DFT results

Compound & Case & Theory & Remark & ΔE of ligand uptake [eV] \\
\hline
α-AlF$_{3}$(01$\bar{1}$2) decorated with a single added AlF$_{3}$ unit & reaction Al(C2H5)* + F* + C2H6(g) → Al(C2H5)2* + HF(g) at the added Al atom (originally bonded to 5 F), A = 1.92 nm² per surface cell & HSE06-D3(BJ)//r2SCAN+rVV10 & not checked against measurements; a state may be metastable & 2.29 \\
fluorinated α-Al$_{2}$O$_{3}$ (0001) surface with an F coverage of 10.2 nm⁻² & reaction Al(acac)2* + F* + Hacac(g) → Al(acac)3* + HF(g) at a top Al atom (originally bonded to 3 F and 3 O), for a reconstructed variant of the surface, lateral cell area 1.37 nm² & HSE06-D3(BJ)//r2SCAN+rVV10 & not checked against measurements; a state may be metastable; crowded by its periodic images; the starting site has a lower form; the surface has many rebuilt forms, and lower ones may exist & 0.16 \\